* 4H-SiC [P63mc], S on C's site next to vanadium (V, which isn't a vacancy) on Si's site, 4H polytype, charge +1, spin 1, on the quasi-cubic site of C and the quasi-cubic site of Si, about C3v symmetry, nucleus: S with 3 Si at 2.18 Å and 1 V at 2.31 Å, part of the defect, 2.31 Å from the atom with the most spin: DD-PBE0 on HSE06 geometries ³³S nuclear quadrupole coupling constant 7.10 MHz, Voronoi spin population of the atom 0.040 electrons
* Ge(111) covered by 1 ML H (one per top Ge atom), etch step (*Ge)GeI3 + I(g) → *Ge• + GeI4(g) (I• breaking the last Ge-Ge back bond; once the site has reacted with 2 HI), 1.25 nm² supercell: RPBE//r²SCAN+rVV10 (remark: not checked against measurements; its electronic state is in doubt; without the halogen atom's spin-orbit coupling) energy of reaction between the separated reactants and the separated products -2.15 eV
* wurtzite AlN [P6_3mc], titanium replacing aluminum paired with carbon replacing nitrogen (TiAl–CN), charge -1, spin 1/2, about Cs symmetry, nucleus: N with 3 Al at 1.85 to 1.86 Å and 1 Ti at 2.10 Å, 2.1 Å from the atom with the most spin: HSE06 p-orbital spin population in the atom's PAW sphere 0.004 electrons
* Cl diffusion along the coincidence interface of Cu(111) with N-terminated wurtzite AlN(000-1), matched at 13:9 surface cells, rotated by 13.9°, AlN strained by -2.2% and -2.2%: r2SCAN (remark: this method missed its lab check; an idealized interface; the cell's two interfaces act on each other across the thin layer) energy of substitutional Cl above the most favourable Cl configuration there 0.11 eV, energy difference between the substitutional Cl–vacancy pair on Cu sites and the most stable state of Cl there 0.41 eV, ΔE_int for Cl (interstitial or interstitialcy, relative to the most stable Cl state there) 0.00 eV
* β-Ga2O3 [C2/m], Zr on Ga's site next to a vacancy of Ga, on the Ga site with 4 O neighbours at a mean 1.84 Å and the Ga site with 6 O neighbours at a mean 2.00 Å, net spin 1 μB at charge -1 and 0 μB at charge -2, in a metastable form at charge -1 and -2: HSE06 (remark: one charge is never the lowest (negative U); the host also self-traps holes; from an extrapolated curve; such barriers missed their lab check, and real ones can be far lower) classical activation energy for hole capture at charge -2, from the CC diagram 0.19 eV
* pristine Ir(111), ordered monolayer of the phosphonic acid C12H27O3P (R-PO(OH)2 → RPO3H* + ½ H2, R = dodecyl): BEEF-vdW on rev-vdW-DF2 geometries (remark: not checked against measurements; a thicker slab probably binds a little more strongly; a small difference, which magnifies errors) incremental reaction energy per added molecule (4.49 → 5.24 nm⁻², negative if exothermic) -2.0 eV
* a shorted capacitor of polar (Pca21) Hf0.5Zr0.5O2 (111) between Ir(111) electrodes, 6 cation planes thick, ordered alloy, fcc Ir strained to fit the film, abrupt single-domain model, polarization counted from cubic fluorite, with 1/2 O added for each outermost cation at its top interface, polarized away from the top interface: PBEsol with a finer k-mesh on r²SCAN+rVV10 geometries (remark: the same calculation in HSE06 missed its lab check) Schottky barrier for electrons ΦBn (P away from the contact) 2.51 eV, Schottky barrier for electrons ΦBn (P toward the contact) 2.00 eV, hole injection barrier at the electrode from which the polarization points away 1.48 eV, hole barrier height for polarization directed toward the interface 1.99 eV
* hydroxylated α-cristobalite SiO2(101) (single silanols, 4.9 OH/nm²), band of the antisymmetric Hf-Cl stretch of Cl bonded to Hf (one mode per cell) at the reacting site after the step Y-O-H* + HfCl4 → Y-O-HfCl3* + HCl (earlier: YCp3 binds at O-H and loses Cp as CpH, then H2O replaces the grafted group's Cp with OH, releasing CpH (twice)), 1.6 nm² surface cell: PBEsol (remark: another conformer than in r2SCAN+rVV10; one OH had gained or lost an atom beforehand, which the equation doesn't show; the product may have lower forms) average length of the stretching bonds 2.361 Å
* amorphous HfO2 with 6.7 OH per nm², reaction O-Hf(C5H5)(NMe2)2* + H2O → O-Hf(C5H5)(NMe2)(OH)* + HNMe2 (co-reactant's ligand exchange; following O-H* + HfCp(NMe2)3 → O-Hf(C5H5)(NMe2)2* + HNMe2; the grafted Hf is bonded to one O and one OH of the surface), 1.19 nm² cell: ωB97M-V//r²SCAN+rVV10 (remark: r2SCAN+rVV10 missed its lab check on barriers; a higher saddle may lie on the way; one patch of a glass that a learned potential made; the barrier may be largely the molecule's release from another site) activation energy from the adsorbed state 0.81 eV, apparent activation energy (TS relative to the separated reactants) -0.09 eV, backward barrier from the adsorbed products 1.57 eV
* fluorine incorporated in place of oxygen in an amorphous oxide of In, Ga and Zn in the atomic ratio 1:1:2, O site with d(O–Ga) = 1.83 Å and d(O–Zn) = 1.95, 1.97, 2.05 Å in the defect-free cell: DD-PBE0 (remark: a learned potential made the glass; not checked against measurements; one site in one model) Fermi level, counted upwards from the conduction band minimum, at which the ion takes two electrons and parts into a neutral O vacancy and a distant ion (charge +1) -0.09 eV
* β-Si3N4(0001) with 6.0 NH2 and 6.0 NH per nm², reaction N-H* + Co(iPr-amd)2 → N-Co(iPr-amd)* + HiPr-amd (first ligand exchange; iPr-amd = N,N'-diisopropylacetamidinato), 1.50 nm² cell: r²SCAN+rVV10 bond distance of the new Co-N bond in the product state 1.96 Å
* bare GaN(10-10) surface, reaction GeH4(g) → GeH3* + H* (dissociative adsorption; GeH3 goes to the N atom and H to the Ga atom) at two top atoms that face each other across a trough (bare Ga and bare N), 1.32 nm² supercell: rev-vdW-DF2//r²SCAN+rVV10 (remark: not checked against measurements) adsorption energy before reaction (negative if bound) -0.42 eV, ΔE_rxn from the separated reactants to the product -1.16 eV, reaction energy at the most stable site found, from separated reactants to product -1.65 eV
* amorphous In-Ga-Zn oxide (In:Ga:Zn = 3:1:1), metal atom (of those within 4 Å) whose 1s level changes most at an O vacancy (charge +2): r2SCAN (remark: such values missed their lab check, which had only other elements; a learned potential made the glass; some sites aren't minima in HSE06; some sites include a lasting rearrangement of the glass) average magnitude of C_Q = e²qQ/h for ¹¹⁵In over 23 sites where the species is In 292 MHz, minimum magnitude of the ¹¹⁵In quadrupolar coupling constant C_Q over 23 In sites 117 MHz, unsigned quadrupolar coupling C_Q of the ¹¹⁵In nucleus, greatest value among 23 sites where the species is In 645 MHz, ¹¹⁵In C_Q magnitude std. dev. (1σ, 23 In sites) 119 MHz, ¹¹⁵In C_Q magnitude (mean of the 8 sites with 4 O neighbors) 349 MHz, ¹¹⁵In C_Q magnitude (mean of the 14 sites with 5 O neighbors) 269 MHz
* otherwise bare Si0.5Ge0.5(001)-2×1 surface, biaxially strained by −2.0% to match the in-plane lattice of Si, reaction SnH3* → SnH2* + H* (decomposition of an adsorbed fragment; the group's H moves to a surface Si atom that is three or more bonds from its site, and its Sn atom bonds to a surface Si atom that is two bonds from its site) at the two atoms of one dimer (Si-SnH3 and Si-H), 2.36 nm² supercell: r²SCAN+rVV10 (remark: one random arrangement of the alloy) zero-point energy correction to the activation energy -0.03 eV
* zinc-blende CdTe [F-43m], ruthenium interstitial (Ru_i): r²SCAN+rVV10 (remark: this charge state isn't settled) Bader charge of the Ru atom in charge state +2 0.32 e
* double-layer WSSe with AbA BcB stacking order and S-terminated outer surfaces (planes S, W, Se, Se, W, S), compressive normal stress of 8 GPa across the layers, letters run bottom to top, capital letters denote anions: r²SCAN+rVV10 (remark: not checked against measurements) sheet density of electrons donated by the lower layer to the upper layer 3.88 ×10¹² cm⁻²
* (0001)-oriented hexagonal La2O3 with a hydroxylated surface carrying 10.0 OH sites per nm², surface O atom (bonded to 3 La, and to Zr of the adsorbate; 0.3 Å below the adsorbate-free surface's top heavy atom) beside the adsorbed product of the step O-Zr(NEtMe)3* + H2O → O-Zr(NEtMe)2(OH)* + HNEtMe (earlier: Zr(NEtMe)4 binds at O-H and loses NEtMe as HNEtMe), surface coverage 0.83 nm⁻²: r²SCAN ΔSCF on r²SCAN+rVV10 geometries (remark: its lab check passed, but had no case like this; one of several forms of this termination; the surface is metastable, as it has a lower form; the product may have lower forms; a little less sure, as it converged slowly) binding energy Eb of the oxygen 1s level with respect to the vacuum level of the surface without adsorbates (calibrated to one measured line) 533.16 eV
* bare θ-TaN(0001), ending in Ta, surface Ta atom (bonded to 3 N, and to F and Mo of the adsorbate; 0.1 Å above the adsorbate-free surface's top heavy atom) beside reacted MoF6 (split into F4Mo (on Ta) and 2 × F (on Ta)), surface coverage 1.12 nm⁻²: RPBE ΔSCF on r²SCAN+rVV10 geometries (remark: its lab check passed, but had no case like this; the surface is metastable, as it has a lower form; other products may be lower) EB(Ta 4f7/2) − EB(substrate Ta 4f7/2) -0.49 eV
* a-InGaZnO (In:Ga:Zn = 2:1:3), O atom (bonded to 1 In, 1 Ga and 1 Zn; 2.91 Å from the defect) at an O vacancy holding one H (charge +1; as H on metal; the missing O was bonded to 2 In and 1 Ga; nearest metals In at 2.1 Å, In at 2.3 Å, Ga at 2.7 Å, Zn at 3.0 Å and Ga at 3.2 Å): r2SCAN (remark: such values missed their lab check; a learned potential made the glass; includes a lasting rearrangement of the glass) ¹⁷O quadrupole coupling constant (C_Q) 5.41 MHz, EFG asymmetry parameter η 0.25
* a-InGaZnO (In:Ga:Zn = 2:1:2), In atom (bonded to 6 O; 3.58 Å from the defect) at interstitial H (charge -1; as H on metal; nearest metals Zn at 1.7 Å, Ga at 2.0 Å, Zn at 2.0 Å, Ga at 3.1 Å and Zn at 3.2 Å): r2SCAN (remark: such values missed their lab check, which had only other elements; a learned potential made the glass; usually not the lowest form at this charge) ¹¹⁵In nuclear quadrupole coupling constant (C_Q) -272 MHz, EFG asymmetry parameter η 0.56
* alpha-Al2O3, carbon replacing oxygen (CO), net magnetization 1 μB (q = +3), 0 μB (q = +2): HISS (remark: it has rearranged away from the named sites; such values missed their lab check) relaxation energy in charge state +3, from the equilibrium geometry of charge state +2 1.85 eV, Huang–Rhys factor in charge state +3, starting from the geometry of charge state +2 24, effective phonon energy ħΩ in charge state +3, along the +3/+2 configuration coordinate 71 meV, relaxation energy in charge state +2, from the equilibrium geometry of charge state +3 1.83 eV, Huang–Rhys factor in charge state +2, starting from the geometry of charge state +3 24, effective phonon energy ħΩ in charge state +2, along the +3/+2 configuration coordinate 69 meV
* an O vacancy with added H near the interface of monoclinic HfO2(001) on amorphous SiO2, 0.2 Å into the monoclinic HfO2 from interface 1: r2SCAN (remark: one site in one model; the defect moves or rebonds away from this site; the passivant doesn't stay bonded at the defect; includes a wider rearrangement of the stack; its depth differs with its charge; not checked against measurements) Eb(H) at constant q = +2 (vs. free H atom, Eb > 0 means bound) 1.20 eV, binding energy (positive if bound) relative to a free H atom (Fermi level at the VBM of monoclinic HfO2) 5.07 eV, binding energy (positive if bound) relative to a free H atom (Fermi level at mid-gap of monoclinic HfO2) 2.78 eV
* bixbyite In2O3 [Ia-3], fluorine interstitial paired with hafnium replacing indium (F_i–Hf_In), lowest-energy configuration for each charge state: HSE06 (remark: not checked against measurements) defect relaxation volume for q = 0 4.9 Å^3, biaxial strain coefficient of the defect formation energy ((001) plane, tensile positive), lowest value over all orientations, charge state 0 -59 meV/%, (dE_f/dε_∥)_max over orientations, (001) biaxial strain, tension positive, q = 0 -49 meV/%, strain derivative of the defect formation energy for uniaxial stress along [110] (tensile strain positive), charge state 0, minimum over defect orientations -42 meV/%, highest slope of formation energy vs. tensile strain among defect orientations, uniaxial stress along [110], charge 0 4 meV/%
* amorphous In-Ga-Zn oxide (In:Ga:Zn = 1:4:1), O atom (bonded to 1 In, 1 Ga and 2 Zn; 3.60 Å from the defect) at an O vacancy with one H 3.1 Å away (charge -1; as H on metal; the missing O was bonded to 3 Ga; the metals nearest to the vacant site are Ga at 1.6 Å, Ga at 2.3 Å, Ga at 2.6 Å, Ga at 3.0 Å and Zn at 3.2 Å): r2SCAN (remark: such values missed their lab check; a learned potential made the glass; it may ionize in a larger cell; metals trap two of the electrons, and in HSE06 such forms are almost never as stable as charge +1; includes a lasting rearrangement of the glass) ¹⁷O quadrupole coupling constant (C_Q) 2.65 MHz, EFG asymmetry parameter η 0.39